Crystal, Case, Functional, Remark, Preferred charge state for a Fermi level at the valence band top of amorphous Al2O3 [e], Stable defect charge for the Fermi level at the bottom of the conduction band of amorphous Al2O3 [e]
an O vacancy with added H near the interface of amorphous Al2O3 on amorphous SiO2, 0.6 Å into the amorphous Al2O3 from interface 1, r2SCAN, one site in one model; shallow levels aren't counted; the passivant doesn't stay bonded at the defect; includes a wider rearrangement of the stack; its depth differs with its charge, 3, -1